r2SCAN+SOC gives Ca2CoCuN (space group P4/mmm) a MAE density of -0.38 MJ/m³ and a magnetocrystalline anisotropy energy of -0.21 meV per magnetic atom. r2SCAN meta-GGA gives Sr2IrNbO6 (space group C2/m) an Ir NQCC (absolute value) of 12.6 MHz and a highest NQR transition frequency for Ir of 6.45 MHz. r2SCAN with HSE06 band edges predicts that S on the Zn site in Zn2OS (space group I-42d) (at the allowed chemical potentials that minimize its formation energy) (remark: further charges may be stable) has an E_form at the VBM (q = +2) of 1.14 eV. r2SCAN+SOC gives TiNi2Pd3 (space group Cmmm) a MAE density of 0.14 MJ/m³ and a magnetocrystalline anisotropy energy of 0.035 meV per magnetic atom. r2SCAN meta-GGA gives the oxygen 1s core state in GaRuO4 (space group P21/c) (reference: IrO2, in space group 136) a binding energy relative to the valence band maximum of 528.49 eV, a binding energy shift ΔE_B of -1.51 eV and a screening contribution to ΔE_B of 0.50 eV. r2SCAN with HSE06 band edges gives Mn substituting for Al in BeAl2SiN4 (space group I-42m) a (2+/+) defect level above the top of the valence band of 1.56 eV, a (2+/+) defect level below the bottom of the conduction band of 3.13 eV, a (+/0) defect level above the top of the valence band of 2.21 eV and a donor ionization energy (+/0) of 2.48 eV. r2SCAN+SOC predicts that SrFeIrP2 (space group I-4m2) has a MAE density of 4.39 MJ/m³ and a magnetocrystalline anisotropy energy of 2.5 meV per magnetic atom. r2SCAN+SOC gives Y2Cr2O7 (space group I41/a) an orbital moment of Cr for a-axis magnetisation of -0.029 Bohr magnetons. r2SCAN+SOC predicts that FeH3 (space group Pm-3m) has an orbital moment of Fe for a-axis magnetisation of 0.053 Bohr magnetons and a μ_orb of Fe (spins ∥ b) of 0.041 Bohr magnetons. r2SCAN meta-GGA gives Pu2(CN2)N2 (space group P-3m1) an electron occupation of the 6d subshell per plutonium atom of 1.5, a band center ε_6d − E_VBM of occupied Pu states of -3.61 eV, an electron occupation of the 5f subshell per plutonium atom of 4.9, a band center ε_5f − E_VBM of occupied Pu states of -1.35 eV, an electron occupation of the 2p subshell per carbon atom of 1.9 and a band center ε_2p − E_VBM of occupied C states of -6.33 eV. r2SCAN with hybrid band edges gives the a-BaO/silicon interface (remark: a learned potential made the glass; this method failed its lab check) a conduction band discontinuity (BaO relative to Si) of 0.726 eV and a valence band discontinuity (barrier for holes) of 2.127 eV. r2SCAN meta-GGA predicts that ordered Ba0.5Ca0.5P2O6 (space group P21/c) (300 K) has a median mean free path of heat-carrying phonons of 8.7 nm and a thermal-conductivity-weighted median phonon lifetime of 5.1 ps. r2SCAN meta-GGA predicts that Fr2CrS2 (space group Ibam) has a minimum spin-wave velocity of 4.1 km/s. r2SCAN+rVV10 and r2SCAN predicts that SiTe2 (space group I-42d) has an e⁻ polaron eff. mass of 0.50 m_0. r2SCAN meta-GGA gives recoil-free γ-ray resonance absorption by gold-197 in La2Pd3AuSn2 (space group P3m1) a QS(Au) of -0.24 mm/s, a principal component of the electric field gradient at the gold site of -2.27 ×10²¹ V/m² and an EFG asymmetry (Au) of 0.00. r2SCAN+SOC gives CaFe2SnO6 (space group R3) a MAE density of -0.038 MJ/m³ and a magnetocrystalline anisotropy energy of -0.014 meV per magnetic atom. r2SCAN meta-GGA predicts that Cu2PS4 (space group I-42m) has an elastic tensor component C66 of 17.7 GPa. r2SCAN meta-GGA gives SrLa2Zn (space group P4mm) a principal component of the electric field gradient at the strontium site of -3.23 ×10²¹ V/m², an EFG asymmetry (Sr) of 0.16, a Sr NQCC (absolute value) of 23.8 MHz, a highest NQR transition frequency for Sr of 3.97 MHz, a principal component of the electric field gradient at the zinc site of -0.84 ×10²¹ V/m² and an EFG asymmetry (Zn) of 0.12. HSE06 hybrid DFT gives NaNp2F8 (space group C2/m) a calculated electronic band gap of 0.11 eV. r2SCAN+rVV10 predicts that recoil-free γ-ray resonance absorption by osmium-189 in KOsCl6 (space group R-3) has an osmium isomer shift δ_IS (rel. to Ir-189 source) of 0.14 mm/s, a nuclear quadrupole coupling constant of osmium of 0.89 mm/s, a principal component of the electric field gradient at the osmium site of 1.26 ×10²¹ V/m² and an EFG asymmetry (Os) of 0.00. r2SCAN+U gives CoAlOsO6 (space group P-31c) a principal component of the electric field gradient at the aluminum site of 0.12 ×10²¹ V/m². DFT (PBEsol) predicts that MnPd5 (space group P-62m) has an electron-phonon coupling strength in the minority spin channel of 0.26 and a transport EPC parameter in the minority spin channel of 0.26. r2SCAN meta-GGA predicts that ScMgSi (space group Pnma) has a Curie–Weiss θ of 64 K. r2SCAN meta-GGA gives recoil-free γ-ray resonance absorption by iridium-193 in Ir4Zn3Ga (space group I4/mmm) a QS(Ir) of 0.36 mm/s, a principal component of the electric field gradient at the iridium site of 2.08 ×10²¹ V/m² and an EFG asymmetry (Ir) of 0.94.